* C₈H₂₄As₆BiN₂RbS₁₂ [R-3]: r²SCAN+rVV10 first moment of the normalized rubidium partial phonon density of states 59 1/cm, first moment of the normalized bismuth partial phonon density of states 77 1/cm, first moment of the normalized carbon partial phonon density of states 757 1/cm, first moment of the normalized arsenic partial phonon density of states 164 1/cm, first moment of the normalized nitrogen partial phonon density of states 867 1/cm, first moment of the normalized hydrogen partial phonon density of states 1670 1/cm
* orthorhombic GdMnO₃: r²SCAN+U first moment of the normalized gadolinium partial phonon density of states 131 1/cm, first moment of the normalized manganese partial phonon density of states 285 1/cm, first moment of the normalized oxygen partial phonon density of states 405 1/cm
* CaZn₇O₈ [P3m1]: r2SCAN first moment of the normalized calcium partial phonon density of states 248 1/cm, first moment of the normalized zinc partial phonon density of states 182 1/cm, first moment of the normalized oxygen partial phonon density of states 436 1/cm
* CaV₂O₆ [C2/m]: r2SCAN first moment of the normalized calcium partial phonon density of states 206 1/cm, first moment of the normalized vanadium partial phonon density of states 366 1/cm, first moment of the normalized oxygen partial phonon density of states 442 1/cm